According to PBE+D3(BJ), a neutral Pt vacancy defect (next to 2 S, 3 Se and 1 Te) in Pt<sub>2</sub>SSe<sub>2</sub>Te [Pm] (supercell size: 24 atoms) has a mean outward relaxation of the nearest neighbours around the defect of 0.096 Å and a greatest distance moved by any host atom of 0.340 Å.
According to DFT (PBEsol), a neutral Si vacancy defect in HfV<sub>2</sub>Si [Fm-3m] (supercell size: 32 atoms) (remark: doubtful) has a mean outward relaxation of the nearest neighbours around the defect of -0.191 Å and a greatest distance moved by any host atom of 0.191 Å.
According to DFT (PBEsol), a neutral In vacancy defect in InPtSc [P31m] (supercell size: 27 atoms) has a mean outward relaxation of the nearest neighbours around the defect of -0.146 Å and a greatest distance moved by any host atom of 0.383 Å.
At the DFT (PBEsol) level, a neutral Hg vacancy defect in ZnHgMgTe<sub>3</sub> [P3m1] (supercell size: 24 atoms) shows a mean outward relaxation of the nearest neighbours around the defect of -0.301 Å and a greatest distance moved by any host atom of 0.331 Å.